A Sr_{Si} center in GeSi3 (space group P-4m2) (ordered alloy, Wyckoff position 2g with 2 Si and 2 Ge neighbors at an average distance of 2.38 Å) was studied in HSE06, where its nearest-neighbor Sr-Si distance (charge state -2) equals 2.89 Å and its distance of the Sr atom from the lattice site, charge -2 equals 1.03 Å.
a 3-atom Cu cluster on TiN(111), with a full layer of NH in the places of the next N (lowest form found, unreacted with the surface) was studied in r²SCAN+rVV10 (remark: this method missed its lab check; an idealized termination), where its average adatom–adatom binding energy per atom of the cluster, isolated-adatom reference (positive = attractive) equals 0.34 eV, its energy required to detach a single atom from the cluster onto the bare surface as an isolated adatom equals 0.93 eV, its energy per atom relative to the bulk metal equals 1.71 eV and its binding energy per atom relative to free atoms (positive = bound) equals 2.42 eV.
Within ωB97M-V//ωB97X-D3(BJ), the abstraction reaction TaF5 + H → TaF4 + HF in the gas phase is found to have a κ_Eckart (highest TS, 100 °C) of 1.6, a κ_Eckart (highest TS, 200 °C) of 1.3, a κ_Eckart (highest TS, 300 °C) of 1.2 and a κ_Eckart (highest TS, 400 °C) of 1.1.
the dissociation of gaseous ZrFCl2⁺ into ZrCl2 and F⁺ was studied in ωB97M-V//ωB97X-D3(BJ) (remark: not checked against measurements), where its D(0 K) equals 16.35 eV.
A C atom (bonded to H and 2 C; one of 5 alike) of intact adsorbed PhSH on amorphous HfO2 surface with OH at an areal density of 6.7 nm⁻² (surface coverage 0.84 nm⁻²) was studied in r²SCAN ΔSCF on r²SCAN+rVV10 geometries (remark: not checked against measurements; one small patch, and a learned potential made the glass), where its core-level C 1s binding-energy shift (relative to C bonded to H and 2 C in gaseous PhSH, 1.39 and 1.40 Å from its heavy neighbours) equals -0.66 eV, its initial-state part of the C 1s shift (relative to C bonded to H and 2 C in gaseous PhSH, 1.39 and 1.40 Å from its heavy neighbours) equals 0.47 eV and its final-state (screening) part of the C 1s shift (relative to C bonded to H and 2 C in gaseous PhSH, 1.39 and 1.40 Å from its heavy neighbours) equals -1.13 eV.
Within r²SCAN+rVV10//rev-vdW-DF2, the reaction IrO(Me-amd)* → IrO* + Me-amd* on Ir(111) (Me-amd: N,N'-dimethylacetamidinate) (remark: the same calculation in rev-vdW-DF2 missed its lab check) is found to have an energy barrier for the surface reaction from the adsorbed initial state of 0.16 eV.
Within LAK on r²SCAN geometries, the nearest metal to an H on metal at interstitial H (charge -1) in amorphous oxide of In and Zn in the atomic ratio 1:5 (remark: such values missed their lab check; a learned potential made the glass; most sites probably have a lower form) is found to have a site-averaged magnitude of the ⁶⁷Zn NMR quadrupolar coupling C_Q (8 such Zn sites) of 22.1 MHz, a minimum magnitude of the ⁶⁷Zn quadrupolar coupling constant C_Q over 8 sites where that atom is Zn of 8.1 MHz, a greatest magnitude of C_Q = e²qQ/h for ⁶⁷Zn among 8 sites where the species is Zn of 30.6 MHz and a ⁶⁷Zn NQCC (C_Q) magnitude scatter (1σ, N = 8 Zn sites) of 7.9 MHz.
A Ga_{Hf} center in HZO (space group Pc) (polar orthorhombic phase, Hf and Zr in alternate (001) planes, charge -2, spin 1/2, about C1 symmetry, nucleus: O with 1 Ga at 1.99 Å and 2 Zr at 2.01 to 2.13 Å, 1.99 Å from the atom with the most spin) was studied in HSE06 (remark: this charge is never the stable one), where its ¹⁷O principal hyperfine coupling constant (smallest in magnitude) equals -32.1 MHz, its ¹⁷O principal hyperfine coupling constant (middle by magnitude) equals -32.3 MHz, its principal component of A(¹⁷O) with the largest absolute value equals -46.5 MHz and its core-polarization contribution to the ¹⁷O isotropic hyperfine coupling constant equals 3.19 MHz.
the gas-phase dissociative electron attachment e⁻ + GaMeCl → GaCl⁻ + CH3 was studied in B2GP-PLYP-D3(BJ)//ωB97X-D3(BJ) (remark: not checked against measurements), where its reaction threshold energy from thermochemistry at 0 K equals 0.65 eV.
Within r²SCAN+rVV10, a free-standing (110) film of 3 cation layers cut from α-PbO2-type (Pbcn) TiO2 (indexed on a 4.5 × 5.5 × 4.9 Å cell, bare) (remark: the same calculation in HSE06 missed its lab check; the k-mesh can miss a band edge) is found to have an ionization energy from the bulk VBM averaged over both surfaces of 7.51 eV.
A substitutional vanadium atom in c-silicon (charge 0, spin 1/2, about D2d symmetry, nucleus: Si with 4 Si at 2.35 to 2.36 Å, 5.98 Å from the atom with the most spin, mean of 8 alike) was studied in HSE06 (remark: the ground state is unsure; sensitive to the k-mesh), where its net unpaired spin inside the atomic Voronoi polyhedron equals -0.008 electrons, its s-orbital spin population in the atom's PAW sphere equals -0.001 electrons and its site-projected net spin of p character (PAW sphere) equals -0.003 electrons.
the reaction Ir(O2CH)(g) + e⁻ → Ir⁻(g) + O2CH(g) was studied in PBE0-D3(BJ)//ωB97X-D3(BJ) (remark: not checked against measurements; a ground state's spin is unsure), where its reaction threshold energy from thermochemistry at 0 K equals 1.58 eV.
Within r2SCAN, a Sn_{C} center in cubic diamond (carbon) (ground-state structure at each charge state q) is found to have a defect relaxation volume for q = 0 of 17.1 Å^3, a rate of change of formation energy with (001) in-plane biaxial tensile strain at charge 0 of -857 meV/% and a dE_f/dε (uniaxial stress ∥ [110], tensile ε > 0, q = 0) of -423 meV/%.
Within transition-state theory on HSE06-D3(BJ)//r²SCAN+rVV10, the etch step (*NH)(*O)2SiF + HF(g) + HF(g) → (*NH)(*O)SiF2 + *OH + HF(g) (HF breaking the Si-O back bond, with a second HF as the proton's relay; NH in place of one of the site's O neighbours) on α-cristobalite SiO2(101) at a single-silanol coverage of 4.9 groups/nm² (1.63 nm² surface cell) (remark: r2SCAN+rVV10 missed its lab check on barriers; a higher saddle may lie on the way) is found to have a log base 10 of the per-second reaction rate constant of the adsorbed species at 25 °C of -14.9, a log base 10 of the per-second reaction rate constant of the adsorbed species at 250 °C of -3.6 and a log base 10 of the per-second reaction rate constant of the adsorbed species at 600 °C of 2.4.
Within LC-ωPBE-D3(BJ)/SMD//B3LYP-D4, ethylenediamine-assisted hydrolysis of the Si–N bond in the silicon nitride cluster model SiF3-NHSiH3 in aqueous solution (1 M etchant, 3 more waters treated explicitly, associative channel) (remark: this method missed its lab check) is found to have a ΔGRC relative to isolated reactants (T = 25 °C) of 22.5 kJ/mol, a relative free energy ΔG of the adduct IM1 at 25 °C (separated reactants taken as zero) of -6.9 kJ/mol, a TS2 free energy vs. free reactants (2 H transfers, 25 °C) of -10.4 kJ/mol, a relative Gibbs energy of the adduct INT2 (25 °C, separated reactants as zero) of -61.0 kJ/mol, a free energy of the H-transfer transition state TS3 relative to the isolated reactants at 25 °C of -14.0 kJ/mol and a G(INT3, adduct) − G(separated reactants) at 25 °C of -25.5 kJ/mol.
pseudomorphic ruthenium on a bare ZrN (100) surface was studied in r²SCAN+rVV10, where its εxx = εyy relative to bcc (100) at equal atomic volume (positive = tension) equals 8.2 %.
cyclo[CCCH(O)CHCH]* + O* → cyclo[CCCCH(O)CH]* + OH* on Ru(10-15) was studied in rev-vdW-DF2, where its transition-state C–H bond length for the bond being broken equals 1.52 Å, its H-O separation at the saddle point for the nascent bond equals 1.25 Å, its TS imaginary mode frequency with a frozen slab (absolute value) equals 1740 cm^-1, its net Bader charge of the adsorbate at the transition state equals -2.01 e and its zero-point vibrational energy correction to the forward reaction barrier equals -0.19 eV.
Within r²SCAN+rVV10, epitaxial Ni strained to the in-plane lattice of Pt(111) (2 ML film) (remark: the slab's magnetism may be an artefact) is found to have a surface work function of 4.20 eV, a shortest distance between the first layer and substrate Pt atoms of 2.58 Å, an atoms-in-molecules (AIM) charge per atom of the first layer of 0.31 e, an absolute Hirshfeld spin moment per atom of the top layer of 0.86 Bohr magnetons and a top-layer d-band center, εd − EF of -1.52 eV.
A Zn atom (bonded to 4 O at 1.97 to 2.03 Å) in amorphous In-Ga-Zn oxide (In:Ga:Zn = 1:3:2) (defect-free, quenched sample 7) was studied in r²SCAN with semicore states (remark: such values missed their lab check; a learned potential made the glass), where its ⁶⁷Zn quadrupole coupling constant (C_Q) equals 44.6 MHz.
Within r2SCAN, an Ir_{Ga} center in IGZO (space group P2/m) (Ga and Zn ordered in rows, charge +2, atom: O with 1 Ir at 1.84 Å, 2 Zn at 2.08 to 2.09 Å and 1 Ga at 2.39 Å, 1.8 Å from the defect) is found to have a ground-state q_Bader(O) of -0.97 e and a Δq_Bader(O) relative to the pristine bulk of 0.33 e.
the reaction TiF3Cl(g) → TiF3(g) + Cl(g) was studied in CCSD(T)//ωB97X-D3(BJ) (remark: not checked against measurements; some of this molecule's thresholds have a large triples correction), where its bond cleavage energy at 0 K equals 4.07 eV.
O_{i}-N_{C} in 4H-silicon carbide (4H polytype, charge -1, Cs symmetry, local vibrational mode: the 2nd highest of 2 found about its light atoms, mostly of atoms other than the defect's O and N, in a phonon gap) was studied in RPBE at r²SCAN's lattice (remark: its lab check passed, but had no case like this; further local modes may be missing), where its harm. freq. equals 655 cm^-1.
Within r²SCAN ΔSCF on r²SCAN+rVV10 geometries, a Si atom (in C6H15NSi; bonded to H and N, and to N and 3 Ta of the surface) of reacted SiH3(NiPr2) (split into C6H16NSi (on N and Ta) and H (on Ta)) on distorted cubic TaN(100) without adsorbates (surface coverage 0.65 nm⁻²) (remark: its lab check passed, but had no case like this; the thin slab distorts; the surface is metastable, as it has a lower form; the slab is probably too thin, so it may be 0.4 eV off; other products may be lower) is found to have a Si 2p3/2 BE (vs. EF, one-point calibration to experiment) of 100.65 eV.
the aqueous cleavage of the Hf-N bond of Hf(OH)3-NH2 (a cluster model of the oxidised surface of a nitride of Hf) by HF2⁻ (3 further explicit waters, etchant at 1 mol/L, a path on which the metal first binds the new group) was studied in ωB97M-V/C-PCM//B3LYP-D4 (remark: this method missed its lab check; includes the metal's uptake of water; the metal may hold too few waters), where its ΔGRC relative to isolated reactants (T = 25 °C) equals -152.3 kJ/mol, its free energy of the Hf–F bond-forming transition state TS1 relative to the isolated reactants at 25 °C equals -116.2 kJ/mol, its ΔG of the first intermediate (bond unbroken, new non-aqua ligand on the metal) vs. separated reactants at 25 °C equals -198.0 kJ/mol, its ΔG of TS2 vs. separated reactants (Hf–F formation, 25 °C) equals -136.0 kJ/mol, its Gibbs free energy change at 25 °C from the separated reactants to the second intermediate, with the bond intact and a new non-water ligand on the metal center equals -238.1 kJ/mol and its G_rel of the 3rd TS (Hf-N bond-breaking step, T = 25 °C, zero at isolated reactants) equals -173.2 kJ/mol.
The (0001) face of antimony telluride (space group R-3m) (tetradymite structure, 20.7 Å slab, relaxed in the 1×1 cell, cut between atomic planes 2.98 Å apart, with Te outermost on both sides) was studied in r²SCAN+rVV10 (remark: may be a surface state), where its ionization energy from the highest occupied level equals 4.93 eV.
AlBr2 adsorbed on W(110) was studied in rev-vdW-DF2 (remark: this method missed its lab check; a bond is so stretched that an adsorbate may be little more than its pieces; some starts fell apart, so it may be short-lived), where its formation energy referenced to solid Al and gas-phase HBr and H2 equals -4.32 eV.
Within ωB97M-V//ωB97X-D3(BJ), gaseous MgH(OMe) (name: hydrido(methoxo)magnesium) (remark: not checked against measurements) is found to have an IE_v of 9.62 eV, an adiabatic ionisation potential (AIP) of 9.11 eV, an electron affinity E(optimized neutral) − E(optimized anion) of 0.07 eV and an E(neutral) − E(anion) at the anion's equilibrium geometry of 0.63 eV.
Within B2GP-PLYP-D3(BJ)//ωB97X-D3(BJ), the gas-phase DEA pathway of MoF3(NH2) with MoF3⁻ as the ionic fragment and NH2 as the neutral fragment (remark: not checked against measurements; a ground state's spin is unsure) is found to have a reaction threshold energy from thermochemistry at 0 K of 1.70 eV.
the gas-phase DEA pathway of SiF3(NH3) with SiF3⁻ as the ionic fragment and NH3 as the neutral fragment was studied in B2GP-PLYP-D3(BJ)//ωB97X-D3(BJ) (remark: not checked against measurements), where its reaction threshold energy from thermochemistry at 0 K equals -1.91 eV.
The reaction Mo(PhEt)2 → C16H19Mo* + H* (by C-H scission; Mo(PhEt)2 = bis(ethylbenzene)molybdenum) at a full inhibitor layer of bis(dimethylamino)dimethylsilane (bound by SiMe2(NMe2)2 → SiC6H17N2* + ½ H2; 2.0 per nm²) on clean (110) facet of Mo (at a gas pressure of 10 Pa, in a 1.54 nm² simulation cell) was studied in transition-state theory on optB88-vdW//r²SCAN+rVV10 (remark: not checked against measurements; a structure isn't fully relaxed; assumes that the H is carried off; the inhibitors move aside, over an unknown barrier; with estimated vibrations), where its lg(r_net / s⁻¹) per site, competing pathways excluded, T = 150 °C equals -5.0, its lg(r_net / s⁻¹) per site, competing pathways excluded, T = 250 °C equals -4.5 and its lg(r_net / s⁻¹) per site, competing pathways excluded, T = 350 °C equals -4.1.
free-standing 2H-WSe2 ML with Fe at one W site and an H atom adsorbed beside it was studied in HSE06 (remark: the same atoms are lower as another defect; such sites, shapes and spins missed their lab check), where its QB(Fe) at q = -1 equals 0.99 e, its H–Se bond length to the nearest neighbor (q = -1) equals 1.49 Å, its elevation of the hydrogen atom above the sheet's outer plane of atoms with charge -1 equals 1.15 Å, its QB(H) at q = -1 equals -0.09 e, its spin magnetic moment per supercell, charge state -2 equals 5 Bohr magnetons and its Fe–Se bond length to the nearest neighbor (q = -2) equals 2.47 Å.
the aqueous cleavage of the Si-Si bond of Si(OSiH3)2(SiH3)-SiH3 (a cluster model of silicon under its native oxide) by OH⁻ (3 further explicit waters, etchant at 1 mol/L, associative path) was studied in LC-ωPBE-D3(BJ)/SMD//B3LYP-D4 (remark: this method missed its lab check; the change with temperature is unreliable; rough, as its top isn't a saddle), where its common logarithm of the transition-state theory (TST) rate per bond per second in 1 molar etchant at 80 °C equals 5.2.